Relaxed structures from a DFT study of the reaction SiH2Cl2 → SiH2Cl* + Cl* (dissociative adsorption) on bare α-Al2O3(0001)

They can include metastable forms, forms that only their symmetry keeps from distorting, and reference structures, such as a clean host or a free molecule. Many lattices were held, and may come from another functional. Learned potentials proposed many of the starting structures, and made any amorphous part.

A slab (56 Al, 2 Cl, 2 H, 84 O and 1 Si atoms), relaxed in r2SCAN+rVV10 with the first 35 atoms held:
145
Lattice="12.5758 0 0 -6.2879 10.891 0 0 0 25" pbc="T T F"
Al 0.001 0 6
Al 8.085 1.556 6
Al 3.594 3.112 6
Al -0.897 4.668 6
Al 7.187 6.224 6
Al 2.696 7.78 6
Al -1.796 9.335 6
O 11.002 0.59 6.137
O 1.299 1.069 6.137
O 3.871 1.453 6.137
O 6.511 2.146 6.137
O 9.383 2.625 6.137
O -0.621 3.009 6.137
O 2.019 3.702 6.137
O 4.892 4.181 6.137
O 7.464 4.565 6.137
O -2.472 5.258 6.137
O 0.401 5.737 6.137
O 2.972 6.121 6.137
O 5.612 6.814 6.137
O -4.091 7.293 6.137
O -1.519 7.677 6.137
O 1.121 8.369 6.137
O 3.994 8.848 6.137
O 6.565 9.233 6.137
O -3.37 9.925 6.137
O -0.498 10.404 6.137
O 2.074 10.789 6.137
Al 5.391 1.038 7.002
Al 0.899 2.594 7.002
Al 8.984 4.149 7.002
Al 4.492 5.705 7.002
Al 0.001 7.261 7.002
Al -4.491 8.817 7.002
Al 3.594 10.373 7.002
Al 2.696 0.519 7.281
Al 10.78 2.073 7.281
Al 6.288 3.631 7.281
Al 1.799 5.187 7.281
Al -2.694 6.744 7.281
Al 5.39 8.299 7.282
Al 0.9 9.853 7.282
O 4.278 0.063 8.279
O 6.788 0.561 8.276
O 9.594 0.937 8.28
O -0.211 1.623 8.276
O 2.301 2.118 8.279
O 5.105 2.489 8.277
O 7.873 3.174 8.282
O 10.385 3.674 8.283
O 0.613 4.045 8.28
O 3.38 4.729 8.279
O 5.897 5.227 8.282
O 8.696 5.599 8.281
O -1.115 6.285 8.283
O 1.4 6.784 8.278
O 4.206 7.151 8.274
O 6.972 7.844 8.278
O -3.091 8.341 8.278
O -0.289 8.712 8.279
O 2.479 9.4 8.277
O 4.994 9.897 8.277
O -4.779 10.271 8.28
Al 12.572 0.004 9.172
Al 8.082 1.549 9.173
Al 3.597 3.111 9.175
Al -0.893 4.668 9.177
Al 7.188 6.229 9.175
Al 2.699 7.781 9.17
Al -1.797 9.336 9.174
Al 5.392 1.036 9.577
Al 0.902 2.593 9.572
Al 8.984 4.147 9.564
Al 4.492 5.706 9.579
Al 0.002 7.264 9.579
Al -4.494 8.822 9.579
Al 3.595 10.371 9.6
O 8.368 0.118 10.466
O 11.186 0.488 10.458
O 1.115 0.983 10.478
O 3.884 1.661 10.471
O 6.684 2.029 10.474
O 9.203 2.538 10.488
O -0.604 3.217 10.479
O 2.19 3.587 10.478
O 4.709 4.085 10.472
O 7.488 4.767 10.486
O -2.31 5.137 10.49
O 0.211 5.642 10.474
O 2.983 6.325 10.472
O 5.788 6.7 10.474
O 8.297 7.203 10.47
O -1.51 7.886 10.473
O 1.295 8.257 10.468
O 3.809 8.737 10.452
O 6.572 9.445 10.471
O -3.195 9.814 10.471
O -0.679 10.312 10.477
Al 2.695 0.517 11.471
Al 10.784 2.059 11.466
Al 6.288 3.625 11.472
Al 1.801 5.194 11.472
Al -2.697 6.755 11.474
Al 5.376 8.314 11.472
Al 0.915 9.855 11.473
Al 2.7 7.792 11.744
Al 6.271 10.885 11.75
Al 8.097 1.539 11.753
Al 3.6 3.113 11.752
Al -0.895 4.669 11.759
Al 7.177 6.239 11.754
Al -1.79 9.338 11.751
O 6.974 0.446 12.632
O 9.619 1.122 12.638
O -0.397 1.526 12.616
O 2.486 2 12.615
O 5.118 2.697 12.618
O 7.686 3.072 12.607
O -2.022 3.553 12.619
Al 8.975 4.164 12.609
O 0.625 4.257 12.62
O 3.195 4.636 12.614
O 6.067 5.116 12.614
O 8.702 5.829 12.613
O -1.297 6.196 12.617
O 1.58 6.676 12.612
O 4.213 7.368 12.621
O 6.778 7.76 12.617
O -2.916 8.236 12.616
O -0.271 8.923 12.616
O 2.307 9.312 12.595
O 5.142 9.791 12.602
O -4.776 10.48 12.614
O -2.196 10.86 12.615
Al 5.394 1.035 12.736
Al 0.911 2.594 12.692
Al 4.492 5.708 12.751
Al 0.004 7.264 12.752
Al -4.493 8.822 12.755
Al 3.586 10.353 13.012
H 11.215 2.091 14.777
H 8.683 2.36 14.849
Si 9.924 1.79 15.383
Cl 3.447 10.555 15.367
Cl 9.995 2.229 17.38

A slab (56 Al, 2 Cl, 2 H, 84 O and 1 Si atoms), relaxed in r2SCAN+rVV10 with the first 35 atoms held:
145
Lattice="12.5758 0 0 -6.2879 10.891 0 0 0 25" pbc="T T F"
Al 0.001 0 6
Al 8.085 1.556 6
Al 3.594 3.112 6
Al -0.897 4.668 6
Al 7.187 6.224 6
Al 2.696 7.78 6
Al -1.796 9.335 6
O 11.002 0.59 6.137
O 1.299 1.069 6.137
O 3.871 1.453 6.137
O 6.511 2.146 6.137
O 9.383 2.625 6.137
O -0.621 3.009 6.137
O 2.019 3.702 6.137
O 4.892 4.181 6.137
O 7.464 4.565 6.137
O -2.472 5.258 6.137
O 0.401 5.737 6.137
O 2.972 6.121 6.137
O 5.612 6.814 6.137
O -4.091 7.293 6.137
O -1.519 7.677 6.137
O 1.121 8.369 6.137
O 3.994 8.848 6.137
O 6.565 9.233 6.137
O -3.37 9.925 6.137
O -0.498 10.404 6.137
O 2.074 10.789 6.137
Al 5.391 1.038 7.002
Al 0.899 2.594 7.002
Al 8.984 4.149 7.002
Al 4.492 5.705 7.002
Al 0.001 7.261 7.002
Al -4.491 8.817 7.002
Al 3.594 10.373 7.002
Al 2.697 0.517 7.279
Al 10.779 2.073 7.278
Al 6.288 3.631 7.283
Al 1.801 5.189 7.277
Al -2.697 6.744 7.281
Al 5.389 8.298 7.284
Al 0.899 9.851 7.282
O 4.275 0.062 8.28
O 6.79 0.552 8.284
O 9.59 0.932 8.281
O -0.209 1.623 8.273
O 2.306 2.119 8.277
O 5.108 2.484 8.279
O 7.88 3.171 8.291
O 10.383 3.668 8.287
O 0.62 4.052 8.265
O 3.381 4.728 8.277
O 5.892 5.225 8.277
O 8.695 5.599 8.279
O -1.114 6.293 8.272
O 1.399 6.786 8.276
O 4.203 7.15 8.27
O 6.97 7.843 8.281
O -3.096 8.34 8.281
O -0.293 8.712 8.279
O 2.473 9.406 8.285
O 4.992 9.9 8.28
O -4.778 10.271 8.278
Al 0.002 0.004 9.166
Al 8.081 1.543 9.167
Al 3.608 3.114 9.175
Al -0.889 4.687 9.152
Al 7.181 6.221 9.177
Al 2.696 7.778 9.169
Al -1.803 9.334 9.178
Al 5.385 1.027 9.587
Al 0.934 2.599 9.553
Al 8.98 4.154 9.593
Al 4.487 5.706 9.581
Al -0.003 7.274 9.582
Al -4.504 8.815 9.583
Al 3.587 10.358 9.614
O -0.573 3.25 10.414
O 3.8 8.722 10.437
O 8.394 0.126 10.528
O 11.16 0.512 10.454
O 1.095 0.99 10.475
O 3.873 1.658 10.475
O 6.691 2.029 10.459
O 9.218 2.477 10.503
O 2.198 3.592 10.47
O 4.708 4.08 10.47
O 7.468 4.769 10.466
O -2.29 5.151 10.458
O 0.211 5.653 10.47
O 2.975 6.321 10.469
O 5.779 6.697 10.475
O 8.29 7.193 10.477
O -1.522 7.881 10.478
O 1.286 8.262 10.469
O 6.555 9.453 10.465
O -3.213 9.813 10.477
O -0.691 10.301 10.477
Al 10.869 2.146 11.281
Al 2.669 0.516 11.471
Al 6.288 3.626 11.461
Al 1.796 5.19 11.469
Al -2.711 6.739 11.477
Al 5.356 8.314 11.467
Al 0.906 9.843 11.498
Al 8.05 1.525 11.745
Al -0.907 4.692 11.732
Al 2.686 7.794 11.74
Al 3.588 3.109 11.754
Al 7.177 6.222 11.756
Al -1.809 9.332 11.756
Al 6.221 10.882 11.753
O 10.532 3.515 12.51
O 6.924 0.441 12.606
O -0.476 1.546 12.575
O 2.452 2.003 12.614
O 5.11 2.69 12.615
O 7.699 3.062 12.576
O 0.601 4.24 12.598
O 3.189 4.635 12.616
O 6.06 5.106 12.618
O 8.701 5.786 12.619
O -1.312 6.186 12.632
O 1.566 6.668 12.608
O 4.198 7.369 12.62
O 6.766 7.756 12.609
O -2.943 8.228 12.617
O -0.294 8.913 12.627
O 2.296 9.312 12.59
O 5.075 9.807 12.557
O -4.818 10.489 12.615
O -2.228 10.853 12.626
Al 0.869 2.577 12.73
Al 5.356 1.03 12.803
Al 4.485 5.71 12.767
Al -0.006 7.257 12.775
Al -4.517 8.83 12.768
Al 8.984 4.139 12.903
O 9.421 1.055 13.195
Al 3.591 10.118 13.371
Si 9.35 1.87 14.632
H 9.169 3.388 14.55
H 10.582 1.773 15.413
Cl 3.727 9.824 15.477
Cl 7.665 1.472 15.705

A slab (56 Al, 2 Cl, 2 H, 84 O and 1 Si atoms), relaxed in r2SCAN+rVV10 with the first 35 atoms held:
145
Lattice="12.5758 0 0 -6.2879 10.891 0 0 0 25" pbc="T T F"
Al 0.001 0 6
Al 8.085 1.556 6
Al 3.594 3.112 6
Al -0.897 4.668 6
Al 7.187 6.224 6
Al 2.696 7.78 6
Al -1.796 9.335 6
O 11.002 0.59 6.137
O 1.299 1.069 6.137
O 3.871 1.453 6.137
O 6.511 2.146 6.137
O 9.383 2.625 6.137
O -0.621 3.009 6.137
O 2.019 3.702 6.137
O 4.892 4.181 6.137
O 7.464 4.565 6.137
O -2.472 5.258 6.137
O 0.401 5.737 6.137
O 2.972 6.121 6.137
O 5.612 6.814 6.137
O -4.091 7.293 6.137
O -1.519 7.677 6.137
O 1.121 8.369 6.137
O 3.994 8.848 6.137
O 6.565 9.233 6.137
O -3.37 9.925 6.137
O -0.498 10.404 6.137
O 2.074 10.789 6.137
Al 5.391 1.038 7.002
Al 0.899 2.594 7.002
Al 8.984 4.149 7.002
Al 4.492 5.705 7.002
Al 0.001 7.261 7.002
Al -4.491 8.817 7.002
Al 3.594 10.373 7.002
Al 2.696 0.52 7.283
Al 10.783 2.078 7.28
Al 6.289 3.632 7.283
Al 1.797 5.185 7.281
Al -2.695 6.741 7.281
Al 5.392 8.296 7.281
Al 0.897 9.854 7.28
O 4.281 0.064 8.283
O 6.799 0.56 8.29
O 9.592 0.928 8.277
O -0.218 1.61 8.283
O 2.3 2.114 8.28
O 5.104 2.488 8.285
O 7.866 3.177 8.276
O 10.38 3.672 8.271
O 0.612 4.042 8.275
O 3.381 4.736 8.278
O 5.888 5.233 8.277
O 8.695 5.602 8.279
O -1.112 6.288 8.274
O 1.4 6.784 8.276
O 4.202 7.167 8.289
O 6.973 7.841 8.279
O -3.088 8.34 8.282
O -0.286 8.714 8.279
O 2.483 9.396 8.281
O 4.996 9.896 8.281
O -4.773 10.264 8.276
Al 8.09 1.571 9.178
Al 3.591 3.117 9.177
Al -0.902 4.665 9.163
Al 7.185 6.221 9.176
Al 2.682 7.774 9.182
Al -1.794 9.336 9.178
Al -6.271 10.883 9.179
Al 3.595 10.373 9.529
Al 5.391 1.039 9.583
Al 0.899 2.592 9.595
Al 8.981 4.156 9.597
Al 4.494 5.707 9.581
Al -0.005 7.257 9.575
Al -4.484 8.811 9.579
O -0.627 3.218 10.447
O 8.408 0.082 10.506
O 11.149 0.458 10.494
O 1.108 0.961 10.466
O 3.882 1.66 10.486
O 6.692 2.03 10.482
O 9.195 2.523 10.453
O 2.207 3.592 10.457
O 4.71 4.092 10.482
O 7.461 4.779 10.462
O -2.289 5.148 10.462
O 0.215 5.643 10.464
O 2.985 6.337 10.475
O 5.785 6.703 10.479
O 8.303 7.195 10.478
O -1.507 7.882 10.479
O 1.289 8.247 10.47
O 3.808 8.797 10.511
O 6.589 9.436 10.473
O -3.196 9.811 10.481
O -0.681 10.311 10.48
Al 2.686 0.529 11.483
Al 10.781 2.094 11.452
Al 6.301 3.638 11.482
Al 1.79 5.173 11.462
Al -2.695 6.725 11.475
Al 5.41 8.292 11.491
Al 0.889 9.845 11.491
Al -0.901 4.659 11.731
Al 0.015 0.007 11.765
Al 8.09 1.583 11.766
Al 3.582 3.112 11.758
Al 7.2 6.207 11.755
Al 2.683 7.764 11.773
Al -1.804 9.334 11.756
Al 3.591 10.352 12.355
O 6.967 0.458 12.615
O 9.619 1.133 12.587
O -0.391 1.541 12.599
O 2.449 2.017 12.63
O 5.114 2.702 12.62
O 7.712 3.104 12.628
O -2.015 3.552 12.616
O 0.622 4.242 12.574
O 3.187 4.636 12.622
O 6.074 5.113 12.63
O 8.715 5.79 12.616
O -1.3 6.174 12.622
O 1.565 6.655 12.62
O 4.216 7.358 12.614
O 6.796 7.733 12.625
O -2.913 8.217 12.622
O -0.288 8.917 12.625
O 2.281 9.296 12.603
O 5.177 9.782 12.599
O -4.762 10.477 12.633
O -2.202 10.862 12.622
Al 5.388 1.04 12.733
Al 4.495 5.699 12.733
Al -0.008 7.255 12.733
Al -4.488 8.813 12.736
Al 0.885 2.608 12.946
Al 9.004 4.158 12.982
H 10.409 1.517 14.461
Cl 0.217 3.017 15.388
Cl 9.51 4.141 15.405
Si 10.784 2.465 15.511
H 10.647 2.084 16.927

A slab (56 Al, 2 Cl, 2 H, 84 O and 1 Si atoms), relaxed in r2SCAN+rVV10 with the first 35 atoms held:
145
Lattice="12.5758 0 0 -6.2879 10.891 0 0 0 25" pbc="T T F"
Al 0.001 0 6
Al 8.085 1.556 6
Al 3.594 3.112 6
Al -0.897 4.668 6
Al 7.187 6.224 6
Al 2.696 7.78 6
Al -1.796 9.335 6
O 11.002 0.59 6.137
O 1.299 1.069 6.137
O 3.871 1.453 6.137
O 6.511 2.146 6.137
O 9.383 2.625 6.137
O -0.621 3.009 6.137
O 2.019 3.702 6.137
O 4.892 4.181 6.137
O 7.464 4.565 6.137
O -2.472 5.258 6.137
O 0.401 5.737 6.137
O 2.972 6.121 6.137
O 5.612 6.814 6.137
O -4.091 7.293 6.137
O -1.519 7.677 6.137
O 1.121 8.369 6.137
O 3.994 8.848 6.137
O 6.565 9.233 6.137
O -3.37 9.925 6.137
O -0.498 10.404 6.137
O 2.074 10.789 6.137
Al 5.391 1.038 7.002
Al 0.899 2.594 7.002
Al 8.984 4.149 7.002
Al 4.492 5.705 7.002
Al 0.001 7.261 7.002
Al -4.491 8.817 7.002
Al 3.594 10.373 7.002
Al 2.695 0.521 7.282
Al 10.78 2.075 7.28
Al 6.289 3.631 7.282
Al 1.798 5.185 7.28
Al -2.696 6.741 7.281
Al 5.391 8.297 7.281
Al 0.9 9.856 7.281
O 4.276 0.065 8.282
O 6.791 0.562 8.281
O 9.593 0.928 8.276
O -0.214 1.619 8.276
O 2.3 2.118 8.279
O 5.101 2.49 8.284
O 7.868 3.175 8.279
O 10.38 3.672 8.271
O 0.613 4.049 8.277
O 3.38 4.734 8.278
O 5.89 5.229 8.278
O 8.696 5.602 8.279
O -1.109 6.289 8.275
O 1.403 6.787 8.281
O 4.206 7.157 8.28
O 6.975 7.839 8.282
O -3.085 8.339 8.286
O -0.287 8.714 8.282
O 2.478 9.394 8.284
O 4.995 9.893 8.278
O -4.775 10.262 8.276
Al 0.005 0 9.168
Al 8.088 1.558 9.173
Al 3.59 3.118 9.179
Al -0.905 4.664 9.16
Al 7.186 6.218 9.177
Al 2.701 7.775 9.179
Al -1.794 9.342 9.18
Al 5.388 1.045 9.579
Al 0.901 2.593 9.593
Al 8.981 4.151 9.595
Al 4.495 5.704 9.578
Al 0.001 7.261 9.558
Al -4.488 8.811 9.577
Al 3.594 10.371 9.573
O -0.62 3.228 10.449
O 8.377 0.104 10.479
O 11.172 0.472 10.466
O 1.116 0.96 10.455
O 3.878 1.663 10.485
O 6.684 2.035 10.478
O 9.201 2.523 10.463
O 2.201 3.594 10.467
O 4.707 4.092 10.483
O 7.465 4.779 10.464
O -2.288 5.15 10.455
O 0.222 5.658 10.481
O 2.989 6.329 10.476
O 5.785 6.697 10.48
O 8.304 7.195 10.483
O -1.491 7.877 10.492
O 1.279 8.248 10.492
O 3.806 8.754 10.476
O 6.581 9.432 10.475
O -3.197 9.807 10.482
O -0.687 10.32 10.476
Al 2.681 0.531 11.479
Al 10.784 2.084 11.454
Al 6.297 3.634 11.477
Al 1.801 5.175 11.477
Al -2.701 6.722 11.478
Al 5.398 8.293 11.475
Al 0.899 9.87 11.479
Al 0.003 0.006 11.738
Al -0.899 4.66 11.721
Al 8.094 1.574 11.751
Al 3.579 3.11 11.762
Al 7.202 6.205 11.761
Al 2.704 7.779 11.761
Al -1.805 9.344 11.761
O 6.973 0.461 12.619
O 9.613 1.155 12.622
O -0.398 1.531 12.574
O 2.443 2.015 12.63
O 5.109 2.701 12.621
O 7.696 3.092 12.615
O -2.006 3.569 12.616
O 0.614 4.243 12.605
O 3.19 4.634 12.629
O 6.074 5.11 12.63
O 8.719 5.776 12.626
O -1.29 6.188 12.605
O 1.581 6.665 12.614
Al 0.007 7.277 12.559
O 4.222 7.365 12.622
O 6.792 7.736 12.619
O -2.916 8.219 12.62
O -0.278 8.941 12.615
O 2.298 9.308 12.615
O 5.176 9.784 12.611
O -4.773 10.48 12.621
O -2.206 10.869 12.622
Al 5.391 1.041 12.727
Al 4.496 5.702 12.721
Al -4.492 8.816 12.719
Al 3.599 10.381 12.712
Al 0.874 2.596 12.928
Al 8.994 4.13 12.961
H -0.892 5.283 14.588
Cl 0.083 2.634 15.409
Cl 9.358 3.731 15.402
Si -1.197 4.259 15.583
H -1.093 4.62 17.005

A slab (56 Al, 2 Cl, 2 H, 84 O and 1 Si atoms), relaxed in r2SCAN+rVV10 with the first 35 atoms held:
145
Lattice="12.5758 0 0 -6.2879 10.891 0 0 0 25" pbc="T T F"
Al 0.001 0 6
Al 8.085 1.556 6
Al 3.594 3.112 6
Al -0.897 4.668 6
Al 7.187 6.224 6
Al 2.696 7.78 6
Al -1.796 9.335 6
O 11.002 0.59 6.137
O 1.299 1.069 6.137
O 3.871 1.453 6.137
O 6.511 2.146 6.137
O 9.383 2.625 6.137
O -0.621 3.009 6.137
O 2.019 3.702 6.137
O 4.892 4.181 6.137
O 7.464 4.565 6.137
O -2.472 5.258 6.137
O 0.401 5.737 6.137
O 2.972 6.121 6.137
O 5.612 6.814 6.137
O -4.091 7.293 6.137
O -1.519 7.677 6.137
O 1.121 8.369 6.137
O 3.994 8.848 6.137
O 6.565 9.233 6.137
O -3.37 9.925 6.137
O -0.498 10.404 6.137
O 2.074 10.789 6.137
Al 5.391 1.038 7.002
Al 0.899 2.594 7.002
Al 8.984 4.149 7.002
Al 4.492 5.705 7.002
Al 0.001 7.261 7.002
Al -4.491 8.817 7.002
Al 3.594 10.373 7.002
Al 2.696 0.519 7.281
Al 10.78 2.073 7.282
Al 6.288 3.63 7.281
Al 1.798 5.187 7.281
Al -2.694 6.743 7.281
Al 5.39 8.3 7.282
Al 0.9 9.854 7.281
O 4.277 0.063 8.28
O 6.788 0.56 8.276
O 9.594 0.936 8.28
O -0.211 1.623 8.276
O 2.301 2.118 8.279
O 5.104 2.489 8.278
O 7.873 3.173 8.282
O 10.385 3.674 8.283
O 0.613 4.045 8.28
O 3.38 4.728 8.28
O 5.897 5.227 8.282
O 8.696 5.599 8.281
O -1.115 6.285 8.283
O 1.401 6.783 8.279
O 4.206 7.151 8.275
O 6.972 7.844 8.278
O -3.091 8.341 8.279
O -0.289 8.711 8.279
O 2.479 9.4 8.277
O 4.994 9.897 8.277
O -4.779 10.271 8.28
Al 12.572 0.004 9.173
Al 8.082 1.549 9.174
Al 3.597 3.11 9.175
Al -0.894 4.668 9.177
Al 7.188 6.228 9.176
Al 2.699 7.781 9.171
Al -1.797 9.336 9.175
Al 5.391 1.036 9.577
Al 0.901 2.593 9.572
Al 8.984 4.146 9.566
Al 4.492 5.705 9.578
Al 0.002 7.263 9.578
Al -4.494 8.822 9.578
Al 3.595 10.37 9.6
O 8.367 0.118 10.466
O 11.186 0.488 10.457
O 1.116 0.983 10.478
O 3.884 1.661 10.473
O 6.684 2.029 10.474
O 9.203 2.536 10.487
O -0.605 3.217 10.479
O 2.19 3.586 10.48
O 4.708 4.085 10.473
O 7.486 4.767 10.485
O -2.309 5.137 10.488
O 0.211 5.643 10.474
O 2.984 6.324 10.473
O 5.787 6.699 10.475
O 8.297 7.204 10.471
O -1.509 7.885 10.474
O 1.294 8.256 10.469
O 3.809 8.736 10.452
O 6.573 9.444 10.472
O -3.197 9.813 10.473
O -0.68 10.312 10.478
Al 2.694 0.518 11.472
Al 10.783 2.059 11.465
Al 6.288 3.625 11.473
Al 1.8 5.193 11.473
Al -2.696 6.754 11.475
Al 5.375 8.313 11.472
Al 0.915 9.855 11.474
Al 2.7 7.792 11.745
Al 8.097 1.539 11.754
Al 3.6 3.112 11.753
Al -0.895 4.668 11.759
Al 7.177 6.238 11.754
Al -1.791 9.338 11.752
Al 6.271 10.885 11.75
O 6.974 0.446 12.631
O 9.619 1.121 12.637
O -0.397 1.527 12.614
O 2.486 2 12.617
O 5.118 2.695 12.617
O 7.687 3.071 12.608
O -2.021 3.553 12.619
Al 8.975 4.164 12.621
O 0.624 4.257 12.621
O 3.195 4.636 12.616
O 6.067 5.115 12.614
O 8.702 5.828 12.612
O -1.298 6.195 12.616
O 1.58 6.676 12.613
O 4.213 7.369 12.622
O 6.778 7.759 12.617
O -2.916 8.234 12.617
O -0.272 8.923 12.617
O 2.306 9.312 12.596
O 5.141 9.791 12.602
O -4.777 10.481 12.615
O -2.197 10.859 12.616
Al 5.393 1.034 12.735
Al 0.911 2.595 12.689
Al 4.491 5.709 12.745
Al 0.004 7.263 12.747
Al -4.493 8.822 12.748
Al 3.586 10.353 13.013
H 11.234 2.074 14.767
H 8.71 2.36 14.889
Si 9.955 1.775 15.398
Cl 3.458 10.544 15.368
Cl 10.075 2.194 17.396

A slab (56 Al, 2 Cl, 2 H, 84 O and 1 Si atoms), relaxed in r2SCAN+rVV10 with the first 35 atoms held:
145
Lattice="12.5758 0 0 -6.2879 10.891 0 0 0 25" pbc="T T F"
Al 0.001 0 6
Al 8.085 1.556 6
Al 3.594 3.112 6
Al -0.897 4.668 6
Al 7.187 6.224 6
Al 2.696 7.78 6
Al -1.796 9.335 6
O 11.002 0.59 6.137
O 1.299 1.069 6.137
O 3.871 1.453 6.137
O 6.511 2.146 6.137
O 9.383 2.625 6.137
O -0.621 3.009 6.137
O 2.019 3.702 6.137
O 4.892 4.181 6.137
O 7.464 4.565 6.137
O -2.472 5.258 6.137
O 0.401 5.737 6.137
O 2.972 6.121 6.137
O 5.612 6.814 6.137
O -4.091 7.293 6.137
O -1.519 7.677 6.137
O 1.121 8.369 6.137
O 3.994 8.848 6.137
O 6.565 9.233 6.137
O -3.37 9.925 6.137
O -0.498 10.404 6.137
O 2.074 10.788 6.137
Al 5.39 1.038 7.002
Al 0.899 2.594 7.002
Al 8.984 4.149 7.002
Al 4.492 5.705 7.002
Al 0.001 7.261 7.002
Al -4.49 8.817 7.002
Al 3.594 10.373 7.002
Al 2.696 0.519 7.281
Al 10.78 2.072 7.282
Al 6.288 3.631 7.281
Al 1.799 5.187 7.281
Al -2.693 6.743 7.281
Al 5.39 8.3 7.282
Al 0.9 9.853 7.281
O 4.277 0.063 8.28
O 6.787 0.56 8.276
O 9.594 0.937 8.281
O -0.211 1.623 8.276
O 2.301 2.118 8.28
O 5.104 2.489 8.278
O 7.873 3.173 8.282
O 10.385 3.674 8.283
O 0.613 4.045 8.28
O 3.38 4.729 8.28
O 5.897 5.227 8.283
O 8.696 5.599 8.281
O -1.115 6.284 8.283
O 1.401 6.783 8.279
O 4.206 7.151 8.275
O 6.972 7.844 8.278
O -3.091 8.341 8.279
O -0.289 8.711 8.279
O 2.479 9.4 8.278
O 4.994 9.897 8.277
O -4.778 10.271 8.28
Al 12.572 0.004 9.173
Al 8.081 1.548 9.175
Al 3.596 3.111 9.175
Al -0.892 4.667 9.178
Al 7.188 6.23 9.177
Al 2.699 7.781 9.171
Al -1.797 9.336 9.176
Al 5.391 1.036 9.578
Al 0.902 2.593 9.574
Al 8.984 4.146 9.562
Al 4.492 5.706 9.579
Al 0.002 7.263 9.578
Al -4.494 8.823 9.578
Al 3.595 10.371 9.601
O 8.367 0.118 10.467
O 11.186 0.489 10.459
O 1.115 0.983 10.479
O 3.884 1.661 10.473
O 6.683 2.029 10.474
O 9.203 2.539 10.49
O -0.605 3.217 10.479
O 2.191 3.587 10.479
O 4.708 4.086 10.473
O 7.49 4.766 10.488
O -2.312 5.136 10.491
O 0.211 5.642 10.474
O 2.984 6.324 10.473
O 5.788 6.699 10.475
O 8.296 7.205 10.471
O -1.508 7.886 10.475
O 1.294 8.256 10.47
O 3.809 8.737 10.452
O 6.573 9.445 10.471
O -3.196 9.814 10.473
O -0.68 10.312 10.478
Al 2.694 0.518 11.473
Al 10.784 2.059 11.469
Al 6.287 3.624 11.474
Al 1.801 5.193 11.474
Al -2.697 6.756 11.476
Al 5.375 8.314 11.472
Al 0.915 9.855 11.475
Al 2.7 7.792 11.745
Al 8.096 1.538 11.755
Al 3.599 3.113 11.754
Al -0.894 4.668 11.76
Al 7.177 6.24 11.756
Al -1.791 9.339 11.754
Al 6.27 10.886 11.751
O 6.973 0.446 12.633
O 9.617 1.121 12.638
O -0.398 1.526 12.62
O 2.485 2.001 12.618
O 5.117 2.697 12.619
O 7.685 3.072 12.607
O -2.022 3.553 12.618
Al 8.975 4.166 12.588
O 0.625 4.256 12.62
O 3.195 4.636 12.617
O 6.066 5.116 12.614
O 8.702 5.83 12.612
O -1.298 6.196 12.616
O 1.581 6.676 12.613
O 4.213 7.37 12.622
O 6.777 7.761 12.618
O -2.916 8.236 12.618
O -0.271 8.924 12.618
O 2.307 9.313 12.596
O 5.142 9.791 12.601
O -4.776 10.482 12.615
O -2.197 10.86 12.618
Al 5.393 1.035 12.737
Al 0.91 2.593 12.699
Al 4.491 5.709 12.747
Al 0.004 7.264 12.744
Al -4.493 8.823 12.75
Al 3.587 10.352 13.014
H 11.168 2.123 14.796
H 8.634 2.317 14.863
Si 9.886 1.778 15.399
Cl 3.47 10.54 15.369
Cl 9.945 2.201 17.399
